First-principles data

According to r2SCAN meta-GGA, orthorhombic Pt<sub>24</sub>PbCa<sub>7</sub>O<sub>48</sub> in Cmmm has a bulk modulus B of 206 GPa.

According to r²SCAN+rVV10, a neutral Te vacancy (VTe) in rhombohedral Sb<sub>8</sub>Te<sub>9</sub> in R-3m has a M<sub>tot</sub>(with vacancy) − M<sub>tot</sub>(pristine) of 0.00 Bohr magnetons.

According to r2SCAN meta-GGA, cubic InMoTi<sub>2</sub> in Fm-3m has a magnetic moment per atom of 0.00 μB/atom.

At the a learned potential, harmonic, on a structure that the potential relaxed and DFT didn't level, orthorhombic ZnMgO<sub>2</sub> in Pna2<sub>1</sub> shows a minimum optical mode frequency at Γ from a machine-learning force field (MLFF, imaginary modes negative) of 114 1/cm, a MLIP highest zone-center phonon frequency without the non-analytical correction of 597 1/cm, a lowest phonon frequency at cell-doubling wavevectors from a machine-learning potential (negative if imaginary) of 85 1/cm, a largest imaginary phonon frequency from a machine-learning potential (given as negative, 0 if none) of 0 1/cm, a highest phonon wavenumber calculated with a machine-learning force field of 713 1/cm and a mean phonon frequency ⟨ω⟩ (MLIP) of 373 1/cm.

At the HSE06 hybrid DFT level, orthorhombic beryllium aluminium oxide in Pnma shows a calculated E<sub>g</sub>^dir of 8.38 eV, a crystal density of 3.72 g cm⁻³ and an E<sub>compound</sub> − E<sub>competing</sub> phases of -17 meV/atom. When it is measured, the band gap is 9.0 eV (chrysoberyl, single crystal) and the density is 3.76 g/cm³.

According to DFT (PBEsol), L21 GaZrNi<sub>2</sub> has a shear modulus G of 28 GPa and an E-modulus of 80 GPa.

According to the study of a defect in DD-RSH-CAM (with r²SCAN's lattice and size correction), interstitial H (H<sub>i</sub>) in bixbyite diindium trioxide has a H⁺ interstitial formation energy for E<sub>F</sub> at the top of the valence band (DD-RSH-CAM, chemical potential set by H<sub>2</sub> gas) of -2.95 eV.

According to r²SCAN+rVV10, tetragonal PdMoTi<sub>2</sub> in P4/mmm has an average volume per atom of 15.5 Å^3/atom.

At the HSEsol level, a neutral O vacancy (VO) in orthorhombic disodium metasilicate in Cmc2<sub>1</sub> shows a M<sub>tot</sub>(with vacancy) − M<sub>tot</sub>(pristine) of 0.00 Bohr magnetons.

At the r²SCAN+rVV10 level, trigonal Tl<sub>2</sub>NbTi<sub>3</sub>C<sub>2</sub> in P3m1 shows a crystal density of 9.10 g cm⁻³, an E<sub>compound</sub> − E<sub>competing</sub> phases of 1 meV/atom, a crystal binding energy relative to isolated atoms of 5.85 eV/atom and a density of states at the Fermi energy of 0.35 per eV per atom.

According to r2SCAN meta-GGA, BaPdTeO6 in P312 has a bulk modulus B of 100 GPa.

According to r2SCAN meta-GGA, monoclinic Mg<sub>7</sub>La<sub>4</sub>Ge<sub>6</sub> in C2/m has a heat of formation of -0.67 eV/atom.